Crystal & Space group & System & Functional & Remark & Result \\
\hline
YCI & C2/m & - & r2SCAN+rVV10 & - & sliding barrier ΔE_slide 0.98 meV Å⁻²; interlayer sliding barrier (at the harder gap if there are two) 0.98 meV Å⁻² \\
Rh5Ga4Ge & R-3m, #166 & - & DFT (r2SCAN) & - & net magnetic moment μ 0.00 μ_B/atom \\
H/Ge2/Br (ε = +2%, n_e = 2.5×10¹³ cm⁻²) & - & - & VASP (PBE, rigid bands) & - & electric-field-induced band gap shift -67 meV; gate voltage V_g 2.76 V; capacitance equivalent thickness 1.89 nm \\
spinel cadmium cobaltite & - & - & DFT (r2SCAN) & - & volumetric mass density 6.73 g/cm³; signed distance to the hull of all other phases (positive above) -10 meV/atom; E_coh 4.44 eV per atom \\
Sc2Al6H & Imm2, #44 & - & DFT (r2SCAN) & - & volumetric mass density 3.02 g/cm³; E_coh 3.90 eV per atom; N(E_F) 0.26 per eV per atom \\
SmPdCu4 & R3m & - & DFT (r2SCAN) & 4f moments left out & net magnetic moment μ 0.00 μ_B/atom \\
thallium metaphosphate (TlPO3) & P2_1/c, #14 & - & hybrid DFT (HSE06) & - & calculated band gap 5.05 eV \\
eringaite (calcium scandium silicate) & - & - & r2SCAN+rVV10 & - & calculated band gap 4.77 eV \\
ThTeIF & P21/m & (001) surface & HSE06, with the vacuum from r2SCAN+rVV10 & - & HSE06 depth of the valence band maximum below the vacuum level 6.11 eV; EA (HSE06) 3.62 eV \\
LiSc2Po2Te2 & R-3m, #166 & - & r2SCAN+rVV10 & - & net magnetic moment μ 0.00 μ_B/atom \\
TlPb2O2Br (001) & P4/nmm, #129 & - & HSE06, with the vacuum from r2SCAN+rVV10 & - & HSE06 depth of the valence band maximum below the vacuum level 3.30 eV; electron affinity χ of the lowest-energy surface calculated with HSE06 2.03 eV \\
ReRh2Ir & P6_3/mmc, #194 & - & DFT (r2SCAN) & - & V/N 14.0 Å³/atom \\